First-principles data

With LC-ωPBE-D3(BJ)/SMD//B3LYP-D4, we obtain for Si–H cleavage through H3PO4-assisted water attack on Si(OH)3-H in aqueous solution (3 extra explicit H2O, [etchant] = 1 M, associative pathway) (remark: this method missed its lab check; the change with temperature is unreliable) a log10 k (Eyring, per bond, k in s⁻¹, 80 °C, 1 M etchant) of -3.6 and a log10 k (Eyring, per bond, k in s⁻¹, 160 °C, 1 M etchant) of -2.4.